Simulation summary

Formula & System & Method & Remark & CTL (+2/+1) referenced to the VBM of single-layer MoS$_{2}$ [eV] \\
\hline
V_O near the interface of amorphous Al$_{2}$O$_{3}$ deposited on monolayer MoS$_{2}$ & 3.8 Å from interface 2 in a-Al$_{2}$O$_{3}$, coordinated by 3 Al & TASK & one site in one model; one charge is only metastable; a nearby site is lower; a lower state of another sort isn't counted; not converged with the cell's size; a lower structure may be missing; the same calculation in HSE06 missed its lab check & 1.93 \\